r2SCAN+rVV10 run on neodymium-doped HfO2, antipolar orthorhombic phase (Pbca), 6.25% of cation sites doped, 1.56% of oxygen sites vacant as compensation, +2% biaxial strain relative to the polar phase's (111) plane, lowest-energy orientation for this phase, one Hf30Nd2O63 SQS cell finished: volume per cation site = 34.25 Å³, mean in-plane stress (positive if tensile) = 6.2 GPa
DFT (r2SCAN) run on amorphous In-Ga-Zn-O (In:Ga:Zn = 2:1:1), O atom (bonded to 3 In; 2.99 Å from the defect) at an O vacancy holding two H (charge 0; as two H on metals; the missing O was bonded to 3 In; nearest metals In at 1.9 Å, In at 2.1 Å, In at 2.3 Å, In at 3.1 Å and Ga at 3.4 Å) (remark: such values missed their lab check; a learned potential made the glass) finished: quadrupole coupling C_Q of ¹⁷O = 4.08 MHz, field-gradient asymmetry η = 0.32